Calculated properties

crystal & space group & system & theory & remark & result \\
\hline
clean (110) surface of NiAl & - & C atom (bonded to 3 H and N; one of 2 alike) of intact adsorbed HNMe2, surface coverage 1.08 nm⁻² & r2SCAN ΔSCF on r2SCAN+rVV10 geometries & not checked against measurements; the hole is probably overscreened in this small cell & core-level C 1s binding-energy shift (relative to C bonded to 3 H and N in gaseous HNMe2, after adding the adsorbate-free surface's work function) -0.50 eV; final-state (screening) part of the C 1s shift (relative to C bonded to 3 H and N in gaseous HNMe2, after adding the adsorbate-free surface's work function) -2.22 eV \\
Ir(111) with a quarter monolayer of S & - & - & r2SCAN+rVV10 & the added element's arrangement is assumed & work function 5.20 eV \\
hexagonal wurtzite ZnO containing magnesium on 25% of cation sites, arranged as whole columns along [0001] & - & unstressed, Zn$_{36}$Mg$_{12}$O$_{48}$ simulation cell, collective (uniform) polarization switching through a layered hexagonal intermediate structure & LDA & the same calculation in r2SCAN+rVV10 missed its lab check; real films switch at far lower fields & intrinsic coercive field for forward switching, from the steepest slope of the energy path 16.2 MV/cm; intrinsic E$_c$ from the steepest slope of the path (backward) 16.0 MV/cm \\
amorphous InGaZnO$_4$ cooled from the melt at 270 K/ps & - & In atom (bonded to 5 O; 3.35 Å from the defect) (the lower in coupling of 2 such) at an O vacancy holding one H (charge +1; as H on metal; the missing O was bonded to 1 In and 3 Zn; nearest metals Zn at 1.9 Å, Zn at 2.3 Å, In at 2.6 Å, Zn at 2.9 Å and Ga at 3.2 Å) & r2SCAN & such values missed their lab check, which had only other elements; a learned potential made the glass; includes a lasting rearrangement of the glass & ¹¹⁵In NQCC (C_Q) -157 MHz; electric field gradient asymmetry parameter 0.89 \\
amorphous In-Zn-O with In:Zn = 1:1 & - & O atom (bonded to 2 In and 2 Zn at 2.06 to 2.27 Å), pristine structure from quench run 3 & LAK on r2SCAN geometries & such values missed their lab check; a learned potential made the glass & C_Q(¹⁷O) 1.40 MHz \\
reaction Ru(CH2CHCHCH2)(PhEt)(g) + 24 O3(g) → Ru(s) + 12 CO2(g) + 8 H2(g) + 24 O2(g) & - & PhEt: ethylbenzene & r2SCAN+rVV10//rev-vdW-DF2 & this method missed its lab check, putting depositions too far uphill & ZPE-uncorrected reaction energy (electronic energies only) -89.64 eV; reaction free energy ΔG(T = 200 °C, p$_i$ = 1 bar for each gas) -102.92 eV; reaction free energy ΔG(T = 300 °C, p$_i$ = 1 bar for each gas) -105.48 eV; reaction free energy ΔG(T = 400 °C, p$_i$ = 1 bar for each gas) -108.02 eV \\
cubic OsAl & Pm-3m, #221 & one F atom captured by the Al monovacancy & r2SCAN+rVV10 on rescaled r2SCAN geometries & not checked against measurements; the lone vacancy reconstructs, with one Os atom moved from its own site to a site of Al & common logarithm of the vacancy content per matrix atom that puts half of the F in F–vacancy complexes at 100 °C -46.0; common logarithm of the vacancy content per matrix atom that puts half of the F in F–vacancy complexes at 400 °C -25.7; common logarithm of the vacancy content per matrix atom that puts half of the F in F–vacancy complexes at 800 °C -16.3 \\
In-substituted SiGe (F-43m, 1.56% In occupancy on the Ge site, 3.7×10²⁰ cm⁻³) & - & non-SOC calculation, ordered alloy host at its undoped r2SCAN lattice constants, periodic neutral impurity array & TASK on r2SCAN geometries & not checked against measurements & host-core-aligned shift of the valence band maximum (VBM) with doping 0.117 eV; unfolded spectral weight of the valence band maximum 89 %; proportion of the VBM wavefunction residing on In 4.5 %; conduction-band shift ΔE$_c$ relative to the undoped crystal, aligned at the host cores 0.028 eV; retained spectral weight at the conduction band minimum (CBM) 99 %; In share of the CB edge 0.4 % \\
bare TiN(100) slab & - & reaction [CH3O]* + Hf(NMe2)4 → NMe2* + [CH3O]Hf(NMe2)3 (Hf(NMe2)4 = tetrakis(dimethylamido)hafnium) at a full inhibitor layer of trimethoxy(propyl)silane (bound by Si(nPr)(OMe)3 → SiC5H13O2* + CH3O*; 1.7 per nm²), 1.78 nm² supercell, gas pressure 10 Pa & transition-state theory on rev-vdW-DF2//r2SCAN+rVV10 & not checked against measurements; an unconfirmed saddle; with estimated vibrations & log10 of the reaction probability per surface collision at 250 °C -17.9 \\
gas-phase reaction MoO2Cl2 → MoO2Cl + Cl & - & - & a collision-limit estimate on PBE0-D3(BJ) with Lindemann falloff & not checked against measurements & log₁₀ k$_{ub}$ (s⁻¹), upper bound at T = 300 °C and p(N$_2$) = 100 Pa -21.3 \\
α-cristobalite SiO$_2$(101) slab bearing 4.9 NH$_2$ per square nanometer of surface & - & band of the N-H stretch of NH bonded to Hf and Si (one mode per cell) at the reacting site after the step N-H* + HfCl4 → N-HfCl3* + HCl, computational cell 1.6 nm² in area & PBEsol & one of several forms of this termination; the product may have lower forms & avg. bond length (stretching bonds) 1.035 Å \\
a-HfO$_2$ (6.7 OH/nm²) & - & reaction [C3H7O]* + HfCp(NMe2)3 → NMe2* + [C3H7O]Hf(C5H5)(NMe2)2 (HfCp(NMe2)3 = (cyclopentadienyl)tris(dimethylamido)hafnium) at a full inhibitor layer of isopropanol (bound by iPrOH + OH* → C3H7O* + H2O; 5.0 per nm²), 1.19 nm² supercell, gas pressure 10 Pa & transition-state theory on rev-vdW-DF2//r2SCAN+rVV10 & not checked against measurements; from a constrained structure, not a true saddle; one patch of a glass that a learned potential made; the final products' energy is unknown; with estimated vibrations & log10 of the net rate per site in s⁻¹ at 150 °C, for this reaction in the absence of competing ones -59.3; log10 of the net rate per site in s⁻¹ at 250 °C, for this reaction in the absence of competing ones -49.3; log10 of the net rate per site in s⁻¹ at 350 °C, for this reaction in the absence of competing ones -42.6 \\